Computed values

* WSeS [P-3m1, no. 164]: r2SCAN+rVV10 shifted to the HSE06 gap ordinary index no at 589 nm (E ⊥ c) 4.65, real part of the refractive index for E ∥ c at 589 nm 3.13
* CsICl4 [C2/c]: r2SCAN+rVV10 shifted to the HSE06 gap RI (long-wavelength limit) 2.01, ion-clamped dielectric constant 4.05, index of refraction at 589 nm 2.11, long-wavelength Δn 0.294, birefringence value (Δn) at λ = 589 nm 0.347, Abbe number Vd 13
* Y₃AgIn₂ [P4/mmm, no. 123]: DFT (r2SCAN) Im ε_inter at ħω = 0.5 eV 27, Im ε_inter at ħω = 0.75 eV 25, Im ε_inter at ħω = 1 eV 27, Im ε_inter at ħω = 1.25 eV 29, Im ε_inter at ħω = 1.5 eV 26, Im ε_inter at ħω = 2 eV 23
* AgAuTe₂S₂ [P2/c, no. 13]: r2SCAN+rVV10 elastic constant C46 -6.5 GPa
* Mg₂ZnIn [P4/mmm, no. 123]: DFT (r2SCAN) number of electrons in occupied 3d states per Zn atom 10, centre of gravity of the occupied Zn 3d states with respect to the Fermi energy -7.67 eV, number of electrons in occupied 5s states per In atom 1.4, centre of gravity of the occupied In 5s states with respect to the Fermi energy -5.47 eV, number of electrons in occupied 5p states per In atom 2.8, centre of gravity of the occupied In 5p states with respect to the Fermi energy -3.12 eV
* Hf₂FeRu [P4/mmm, no. 123]: DFT (r2SCAN) Fermi-level DOS including spin-orbit effects 0.28 per eV per atom, cohesive energy with SOC 6.19 eV atom⁻¹
* SrCoZnGe₂ [I-4m2, no. 119]: DFT (r2SCAN) density of states at the Fermi level 0.26 per eV per atom
* YPS [Pnma, no. 62]: DFT (r2SCAN) heat of formation -1.73 eV atom⁻¹
* Ag₃Au₁₂Sn [P4/mmm, no. 123]: DFT (r2SCAN) heat of formation -0.03 eV atom⁻¹
* Ag₄S₂F₃ [C2/c, no. 15]: hybrid DFT (HSE06) calculated band gap Eg 0.00 eV
* Sc₂RuAg₂ [I4/mmm, no. 139], 99Ru Mössbauer parameters: DFT (r2SCAN) Ru isomer shift δ (vs. Ru metal) -0.10 mm/s, ruthenium nuclear quadrupole coupling e²Qq 0.13 mm/s, electric field gradient (EFG) Vzz at ruthenium nuclei 1.65 ×10²¹ V/m², asymmetry parameter η of the Ru EFG tensor 0.00
* Fe4Pt [I4/m]: DFT (r2SCAN) elastic constant C16 40.6 GPa
* KAsP₂S₆ [P2₁, no. 4]: r2SCAN+rVV10 distance to the convex hull 0.0 meV per atom, cohesion energy 3.47 eV atom⁻¹, crystallographic density Dx 2.52 g/cc
* LaYRh₂In₄ [Amm2, no. 38]: DFT (r2SCAN) product of resistivity and electron mean free path along the least favourable axis 20.8 ×10⁻¹⁶ Ω m²
* ScCo₂GaC [Cmcm, no. 63]: DFT (r2SCAN) plasma frequency ωp 2.93 eV, vF,rms 2.65 ×10⁵ m/s, figure of merit ρ0λ 16.5 ×10⁻¹⁶ Ω m², lowest plasma frequency ωp 2.84 eV, maximum plasma frequency 3.03 eV, best-axis ρλ 15.1 ×10⁻¹⁶ Ω m²
* Na₂MgRh₂O₆ [C2/m, no. 12]: DFT (r2SCAN) mean net atomic charge of Na from Bader analysis 0.88 e, mean net atomic charge of Mg from Bader analysis 1.75 e, mean net atomic charge of Rh from Bader analysis 1.56 e, mean net atomic charge of O from Bader analysis -1.10 e
* K₅NaO₂Se [P4/mmm, no. 123]: r2SCAN+rVV10 volume per atom 29.0 Å^3/atom
* HfZr₂N [Immm, no. 71]: DFT (r2SCAN) density of states at the Fermi level 0.45 per eV per atom
* Sc2AsTe [P63/mmc]: DFT (r2SCAN) free-carrier plasma energy without interband screening 3.27 eV, minimum unscreened plasma energy over polarizations 1.16 eV, lowest plasmon energy 16.99 eV, solar absorptance at zero transmittance 60 %, fraction of daylight transmitted by a 10-nm-thick film 43 %, hyperbolic bandwidth 0.47 eV
* ScZr₂Zn₂ [Cmcm, no. 63]: DFT (r2SCAN) R at λ = 450 nm 55 %, R at λ = 550 nm 56 %, R at λ = 633 nm 54 %, R at λ = 650 nm 55 %
* Ba₄Zn [I4/mmm, no. 139]: DFT (r2SCAN) heat of formation -0.08 eV atom⁻¹
* CaMg₄ [I4/m, no. 87]: DFT (r2SCAN) electric field gradient (EFG) Vzz at calcium nuclei -0.91 ×10²¹ V/m², asymmetry parameter η of the Ca EFG tensor 0.00, absolute value of the nuclear quadrupole coupling constant of calcium 0.895 MHz, highest NQR transition frequency for Ca 0.192 MHz, electric field gradient (EFG) Vzz at magnesium nuclei 0.19 ×10²¹ V/m², asymmetry parameter η of the Mg EFG tensor 0.80
* Sr₂Ir₄GaSn₃ [P-4m2, no. 115]: DFT (r2SCAN) electric field gradient (EFG) Vzz at strontium nuclei 1.49 ×10²¹ V/m², asymmetry parameter η of the Sr EFG tensor 0.13, absolute value of the nuclear quadrupole coupling constant of strontium 11.0 MHz, highest NQR transition frequency for Sr 1.83 MHz, electric field gradient (EFG) Vzz at gallium nuclei -0.96 ×10²¹ V/m², asymmetry parameter η of the Ga EFG tensor 0.00
* C₃₀H₃₀ClNO₆S [P1, no. 1]: r2SCAN+rVV10 mean net atomic charge of C from Bader analysis 0.15 e, mean net atomic charge of H from Bader analysis 0.05 e, mean net atomic charge of O from Bader analysis -1.24 e, mean net atomic charge of N from Bader analysis -1.33 e, mean net atomic charge of S from Bader analysis 3.09 e, mean net atomic charge of Cl from Bader analysis -0.25 e